{"formula": "Cu₂Ni", "sg": "Immm, orthorhombic", "case": "(010)-oriented surface, film 8.8 angstroms in thickness", "xc": "PW91", "remark": "doubtful: it includes the strain energy of another functional's geometry", "surface energy [J/m2]": 1.7}
{"formula": "ZrS₂ (zirconium disulfide)", "sg": "Pca2₁, orthorhombic", "case": "(100)-oriented surface, film 6.4 angstroms in thickness", "xc": "PBEsol", "surface energy [J/m2]": 1.1}
{"formula": "Al₂As₅Ga₂In", "sg": "R3m, rhombohedral", "case": "(11-20)-oriented surface, film 8.1 angstroms in thickness", "xc": "LDA", "surface energy [J/m2]": 0.8}
{"formula": "hexagonal GST124", "sg": "R-3m, rhombohedral", "case": "(10-11)-oriented surface, film 11.2 angstroms in thickness", "xc": "PBE", "surface energy [J/m2]": 0.2}
{"formula": "α-quartz silica", "sg": "P3₂21, trigonal", "case": "(0001)-oriented surface, film 9.1 angstroms in thickness", "xc": "PBE", "remark": "doubtful: it includes the strain energy of another functional's geometry", "surface energy [J/m2]": 2.2, "experiment": "SiO2 (quartz, P3121): mean surface energy = 0.78 J/m² (powder)"}
{"formula": "rock-salt cadmium oxide", "case": "(001)-oriented surface, film 9.4 angstroms in thickness", "xc": "AM05", "remark": "doubtful: it includes the strain energy of another functional's geometry", "surface energy [J/m2]": 0.7, "experiment": "CdO (Fm-3m): mean surface energy = 0.5 J/m² (rough surface enthalpy from heat of dissolution of powder, heat of solution calorimetry)"}
{"formula": "4H-Ag", "sg": "P63/mmc", "case": "(0001) surface, 7.2 Å film", "xc": "SCC-DFTB (tight binding)", "surface energy [J/m2]": 1.1, "experiment": "Ag (Fm-3m): mean surface energy = 1.13 J/m² (solid-vapor)"}
{"formula": "zircon-type ScPO4", "sg": "I41/amd", "case": "(110) surface, 7.0 Å film", "xc": "PBEsol", "surface energy [J/m2]": 0.9}